| Compound | System | Method | Remark | ΔE_mix vs. isostructural 2D HgSbS₃ and 2D HgSbSe₃ [meV per atom] |
|---|---|---|---|---|
| HgSbSeS₂ | two-dimensional (2D) nanosheet | PBE | doubtful: it includes the strain energy of another functional's geometry | 3.639 |